DFT results

We ran r²SCAN on NbMoSe4 (P-6m2) and found that its mean density of states in a window of roughly ±0.4 eV centred on EF is 0.377 states/eV per atom.
We ran LDA on Sn3CuO4 (P4mm) (remark: doubtful) and found that its mean density of states in a window of roughly ±0.4 eV centred on EF is 0.208 states/eV per atom.
We ran rev-vdW-DF2 on PtPd5Si3 (Amm2) and found that its mean density of states in a window of roughly ±0.4 eV centred on EF is 0.223 states/eV per atom.
When a neutral Nb-on-Zr antisite in ZrNbO4 (P-4m2) (24-atom cell) is calculated with AM05 (remark: doubtful), the mean density of states in a window of roughly ±0.4 eV centred on EF is 0.635 states/eV per atom.
We ran GGA-PBEsol on a neutral vacant Ti site (next to 6 Se) in TiSeS (P-3m1) (24 atoms per supercell) and found that its mean density of states in a window of roughly ±0.4 eV centred on EF is 0.460 states/eV per atom.
When NbMoS3Se (P3m1) is calculated with GFN1-xTB (tight binding) (remark: doubtful: it relaxed to a cell whose proportions differ from the given one's by over 8%), the mean density of states in a window of roughly ±0.4 eV centred on EF is 0.489 states/eV per atom.
When Si2CGe (Cm) ((10-10) biaxial strain ε∥ = +2%, ordered-cell indexing) is calculated with GFN1-xTB (tight binding), the mean density of states in a window of roughly ±0.4 eV centred on EF is 0.110 states/eV per atom.
When Zn-site Cd in cubic Laves phase ZrZn2 (substituted fraction x = 1/16) is calculated with r2SCAN+rVV10 (remark: doubtful), the mean density of states in a window of roughly ±0.4 eV centred on EF is 0.917 states/eV per atom.
We ran GGA-PBEsol on a neutral As-on-Al antisite defect in NaCl-type AlAs (54 atoms per supercell) (remark: doubtful) and found that its mean density of states in a window of roughly ±0.4 eV centred on EF is 0.338 states/eV per atom.
We ran GGA-PBE on Ge-site As in zinc-blende Sn0.5Ge0.5 (doped with 25% arsenic) (remark: doubtful) and found that its mean density of states in a window of roughly ±0.4 eV centred on EF is 0.271 states/eV per atom.
When a neutral Ge-on-Si antisite defect in GeSi2C2Sn (I-4m2) (30 atoms per supercell) is calculated with GGA-PBEsol, the mean density of states in a window of roughly ±0.4 eV centred on EF is 0.163 states/eV per atom.
We ran r2SCAN+D3(BJ)-ATM on a neutral Cd-on-Mg antisite defect in Mg2Cd2SeTe3 (Pmmm) (32 atoms per supercell) and found that its mean density of states in a window of roughly ±0.4 eV centred on EF is 0.124 states/eV per atom.
When a neutral O vacancy (3-fold site) in InMnO3 (P63/mmc) (30-atom cell) is calculated with r²SCAN (remark: not the ground state), the mean density of states in a window of roughly ±0.4 eV centred on EF is 0.123 states/eV per atom, the degree of spin polarisation around EF is 77.57 %, the total magnetization of the cell is 24 μB and the highest spin magnetic moment among all atomic sites is 3.788 μB.
We ran WC on ZrNbN2 (Pmma) and found that its mean density of states in a window of roughly ±0.4 eV centred on EF is 0.397 states/eV per atom.
When neutral H at an interstitial site in BaAlGe (P-6m2) (24 atoms per supercell) is calculated with TPSS, the mean density of states in a window of roughly ±0.4 eV centred on EF is 0.438 states/eV per atom.
We ran LDA on CSi3 (P3m1) (under -0.5% of biaxial strain in the (0001) plane) (remark: doubtful) and found that its mean density of states in a window of roughly ±0.4 eV centred on EF is 0.214 states/eV per atom.
We ran GGA-PBE on InGa2As2Sb (P3m1) and found that its mean density of states in a window of roughly ±0.4 eV centred on EF is 0.030 states/eV per atom.
We ran GGA-PBEsol on C1b MnPtSb and found that its mean density of states in a window of roughly ±0.4 eV centred on EF is 0.292 states/eV per atom, its degree of spin polarisation around EF is 74.71 % and its highest spin magnetic moment among all atomic sites is 3.796 μB. As measured, it has an ordered moment of 4.02 μB (half-Heusler, for Mn, spin moment only, XMCD sum rules).
We ran GGA-PBE on CoRh2CuAl8 (Cmmm) and found that its mean density of states in a window of roughly ±0.4 eV centred on EF is 0.414 states/eV per atom.
When Te-site Sb (site 1 of 3) in Nb2W2Se5Te3 (P3m1) (substituted fraction x = 1/9) is calculated with PBE+D3(BJ) (remark: doubtful), the mean density of states in a window of roughly ±0.4 eV centred on EF is 0.548 states/eV per atom.
When Al substituting for Ti in TiSnSe4 (P-3m1) (under +1% of biaxial strain in the (0001) plane, 1 in 4) is calculated with GGA-PBE, the mean density of states in a window of roughly ±0.4 eV centred on EF is 0.237 states/eV per atom.
We ran r²SCAN on Ti2NbAlC2 (P3m1) and found that its mean density of states in a window of roughly ±0.4 eV centred on EF is 0.314 states/eV per atom.
We ran PBE+D3 on AuIn2Sn2 (Fmm2) (remark: doubtful) and found that its mean density of states in a window of roughly ±0.4 eV centred on EF is 0.458 states/eV per atom.
We ran GGA-PBEsol on MgMnN2 (I-42d) (remark: doubtful) and found that its mean density of states in a window of roughly ±0.4 eV centred on EF is 0.612 states/eV per atom.
When NbWCN (P3m1) is calculated with r²SCAN, the mean density of states in a window of roughly ±0.4 eV centred on EF is 0.242 states/eV per atom.
When Si-site Ge (site 2 of 2) in TaTi3Si4 (Pmmm) (substituted fraction x = 1/16) is calculated with r²SCAN, the mean density of states in a window of roughly ±0.4 eV centred on EF is 0.536 states/eV per atom.
When Ag-site Cd in MgAg (P4/mmm) (doped at 1 in 16, biaxially strained by +1.5% in the (001) plane) is calculated with GGA-PBE, the mean density of states in a window of roughly ±0.4 eV centred on EF is 0.316 states/eV per atom.
When a neutral vacant Cu site in BaCuGaP2 (I-4m2) (25 atoms per supercell) is calculated with GGA-PBEsol (remark: doubtful), the mean density of states in a window of roughly ±0.4 eV centred on EF is 0.219 states/eV per atom.
We ran GGA-PBE on N-site B (site 3 of 4) in ordered W0.5Mo0.5N (P3m1) (doped with 25% boron) and found that its mean density of states in a window of roughly ±0.4 eV centred on EF is 0.336 states/eV per atom.
We ran GGA-PBEsol on TiVO4 (Cmmm) and found that its mean density of states in a window of roughly ±0.4 eV centred on EF is 0.432 states/eV per atom, its degree of spin polarisation around EF is 86.33 % and its highest spin magnetic moment among all atomic sites is 0.917 μB.
When AlCu (P4/mmm) is calculated with GGA-PBEsol, the mean density of states in a window of roughly ±0.4 eV centred on EF is 0.291 states/eV per atom.
We ran GGA-PBE on Ir-site Ru in TiIrO4 (Cmmm) (substituted fraction x = 1/4) and found that its mean density of states in a window of roughly ±0.4 eV centred on EF is 0.426 states/eV per atom, its degree of spin polarisation around EF is -5.80 %, its total magnetization of the cell is 0.663 μB and its highest spin magnetic moment among all atomic sites is 0.862 μB.